Calculated properties

According to HSEsol, a neutral H interstitial in La<sub>3</sub>Au<sub>2</sub>Ag<sub>3</sub> [P-62m] (supercell of 24 atoms) has an average DOS within approximately ±0.4 eV of the Fermi level of 0.570 states/eV per atom.

At the r2SCAN meta-GGA level, Na replacing Hf in HfTi<sub>3</sub>C<sub>3</sub>N [R3m] (site fraction 1/4) shows an average DOS within approximately ±0.4 eV of the Fermi level of 0.160 states/eV per atom.